{"compound": "ZrW2S5Se", "space_group": "Cm", "system": "+0.75% biaxial strain in the (001) plane", "method": "rev-vdW-DF2", "volume [Å³ per atom]": 20.3}
{"compound": "In3N7Sc4", "space_group": "Immm", "method": "GGA-PBEsol", "volume [Å³ per atom]": 11.8}